Task: estimate the HSE06 ΔSCF on r2SCAN+rVV10 geometries result for a surface Ti atom (bonded to 5 O, and to N of the adsorbate; 1.5 Å below the adsorbate-free surface's top heavy atom) beside intact adsorbed SiMe2(NMe2)2 on surface-hydroxylated anatase TiO2(001) (4.7 OH_t/nm²) (coverage 0.78 × 10¹⁴ cm⁻²) (remark: its lab check passed, but had no case like this; the real surface's full reconstruction is left out; at best metastable, as a reacted form is lower; less sure, as electrons probably drifted into a level that the hole pulls down; less sure for a transition metal in a compound).
Answer: Ti 2p3/2 chemical shift referenced to the substrate's own Ti 2p3/2 line -0.25 eV